First-principles data

| Compound | Symmetry | System | Theory | Ionization energy [eV] |
|---|---|---|---|---|
| (100)-oriented K₃F₂Br surface | Immm, orthorhombic | 12.8 Å film | HSE12 | 6.04 |
| RbScO2 | I-42d | (110) surface, 4.2 Å film | DFT-HSE06 | 5.08 |